Calculated properties

monoclinic CdSn₂GeO₄ (space group Cm); rev-vdW-DF2; mean atomic volume 15.9 Å3/atom
WIrCoAl (space group P4mm); PBE; mean atomic volume 13.4 Å3/atom
orthorhombic GaAl₆NAs₆ (space group Imm2); GFN1-xTB (tight binding); mean atomic volume 20.1 Å3/atom
tetragonal WReO₆ (tungsten rhenium oxide) (space group P4/mbm); PBEsol; mean atomic volume 13.5 Å3/atom